Calculated properties

compound  space group  system  functional  remark  isotropic ²⁹Si hyperfine coupling a [MHz]  axial ²⁹Si hyperfine coupling b (A∥ = a + 2b) [MHz]
3C-SiC  F-43m  interstitial H, 3C polytype, charge 0, spin 1/2, about Cs symmetry, nucleus: Si with 4 C at 1.87 to 1.90 Å, 2.71 Å from the atom with the most spin, mean of 3 alike  r²SCAN on HSE06 geometries  this charge is never the stable one; the cell is far too small for this state; the isotropic part lacks core polarization  -6.11  -0.57